DFT results

According to DFT (r2SCAN), tetragonal CaAgSF (#129) has an energy above the convex hull of 39 meV per atom, a cohesive energy of 4.41 eV atom⁻¹ and a theoretical density of 4.83 g/cc.

According to r2SCAN+rVV10, monoclinic Ag2GeSbTe4 (#10) has an average net Bader charge per Ag atom of 0.19 e, an average net Bader charge per Ge atom of 0.43 e, an average net Bader charge per Sb atom of 0.58 e and an average net Bader charge per Te atom of -0.35 e.

According to hybrid DFT (HSE06), WMoO6 (Amm2) has a computed direct band gap of 2.81 eV, a computed fundamental gap including spin–orbit effects of 2.67 eV and a computed direct band gap with SOC of 2.80 eV.

According to r2SCAN+rVV10, monoclinic Tl2H2S (#12) has an energy above the convex hull of 49 meV per atom, a cohesive energy of 2.69 eV atom⁻¹, a theoretical density of 5.56 g/cc and a ΔHf (incl. SOC) of -0.160 eV atom⁻¹.

According to DFT (r2SCAN), orthorhombic Pd8AgBi2 (#71) has a computed fundamental gap including spin–orbit effects of 0.00 eV.

At the DFT (r2SCAN) level, cubic Th2U2N7 (#227) shows an unscreened free-carrier plasma energy ħω_p of 1.43 eV, an energy of the lowest plasmon mode of 13.22 eV, a percentage of solar radiation absorbed by an opaque slab of 70 %, a VLT (10 nm film) of 57 % and an interband ε2 averaged over 800–2500 nm of 8.9.

At the DFT (r2SCAN) level, hexagonal Sc3CuGa3Ge2 (#189) shows a Sc 3d orbital occupancy per atom of 1.9, a normalized first moment of the occupied Sc 3d projected density of states about EF of -2.24 eV, a Cu 3d orbital occupancy per atom of 9.7, a normalized first moment of the occupied Cu 3d projected density of states about EF of -4.01 eV, a Ga 4s orbital occupancy per atom of 1.1 and a normalized first moment of the occupied Ga 4s projected density of states about EF of -7.04 eV.

According to DFT (r2SCAN), hexagonal Ti4InC2Te (#187) has a mean Ti Bader volume of 9.9 Å^3, a mean In Bader volume of 27.3 Å^3, a mean C Bader volume of 14.4 Å^3 and a mean Te Bader volume of 25.0 Å^3.

At the DFT (r2SCAN) level, orthorhombic ZrFe5P3 (#62) shows an electronic DOS at the Fermi energy of 0.41 per eV per atom.

According to hybrid DFT (HSE06), K2LaCeTe4 (P2/m) has a computed energy gap of 2.21 eV.

At the r2SCAN+rVV10 level, orthorhombic MnTa2NbS8 (#25) shows a shortest Mn–S distance of 2.36 Å, a shortest Ta–S distance of 2.43 Å and a shortest Nb–S distance of 2.46 Å.

At the DFT (r2SCAN) level, monoclinic La8MgHf4O20 (#6) shows a shortest Hf–O distance of 1.93 Å, a shortest Mg–O distance of 2.00 Å and a shortest La–O distance of 2.30 Å.

At the DFT (r2SCAN) level, tetragonal CrMn2SnN (#123) shows an unscreened free-carrier plasma energy ħω_p of 3.17 eV, a minimum unscreened ħω_p over polarizations of 1.69 eV, an energy of the lowest plasmon mode of 14.81 eV, a percentage of solar radiation absorbed by an opaque slab of 45 %, a VLT (10 nm film) of 25 % and a hyperbolic window width of 0.03 eV.

At the DFT (r2SCAN) level, tetragonal Sc5Pd2Bi (#140) shows a formation energy of -0.69 eV atom⁻¹.

At the DFT (r2SCAN) level, orthorhombic Sr3Au2Al3 (#63) shows an ε2^inter(3 eV) of 8.7 and an ε2^inter(5 eV) of 3.4.

At the r2SCAN+U level, rhombohedral KNi(CO3)2 (#148) shows a mean K Bader volume of 19.7 Å^3, a mean Ni Bader volume of 8.4 Å^3, a mean C Bader volume of 3.1 Å^3 and a mean O Bader volume of 14.4 Å^3.

According to DFT (r2SCAN), Pb2BiTaO6 (R-3) has a volume of 15.1 A^3/atom.

According to DFT (r2SCAN), monoclinic Rh3PtGe4 (#6) has a shortest Rh–Ge distance of 2.44 Å and a shortest Pt–Ge distance of 2.49 Å.

At the DFT (r2SCAN) level, Nd(SO4)(OH) (P21/c) shows a Nd 5d orbital occupancy per atom of 1.1, a mean energy of the filled neodymium 5d states measured from the valence band edge of -3.25 eV, a H 1s orbital occupancy per atom of 0.3, a mean energy of the filled hydrogen 1s states measured from the valence band edge of -4.64 eV, a S 3p orbital occupancy per atom of 1.2 and a mean energy of the filled sulfur 3p states measured from the valence band edge of -6.08 eV.

According to DFT (r2SCAN), orthorhombic YNiGa2 (#65) has an ε′(633 nm) of -4.9 and an imaginary dielectric function ε2(633 nm) of 13.

According to r2SCAN+rVV10, triclinic Na(NO3)2(O2) (#2) has a formation energy of -0.49 eV atom⁻¹.

According to r2SCAN shifted to the HSE06 gap, KGd(SO4)2·H2O (P21/c) has a long-wavelength limit of the optical refractive index n∞ of 1.56, an electronic dielectric constant of 2.43, a refractive index at 589 nm of 1.57, a birefringence in the long-wavelength limit of 0.019, a birefringence Δn at 589 nm of 0.020 and an Abbe coefficient of 96. When KGd(SO4)2·H2O (P21/c) is measured, the refractive index is 1.552 (single crystal, at 591 nm, least principal value, 298 K).

According to r2SCAN+rVV10 shifted to the HSE06 gap, In2GaPuBr6 (R3) has a computed optical absorption onset relative to Eg of 0.23 eV, a direct absorption onset at α = 10 μm⁻¹ of 4.80 eV, a linear absorption coefficient (direct transitions, 589 nm) of 0.00 per μm and an ideal PCE at 0.5 μm absorber thickness (direct transitions only) of 4.7 %.

According to DFT (r2SCAN), CsCl-type ScCo has a Drude plasma energy ħΩ_p of 3.52 eV, a Fermi velocity vF (rms) of 5.12 ×10⁵ m/s and a bulk resistivity × electron mean free path of 20.7 ×10⁻¹⁶ Ω m².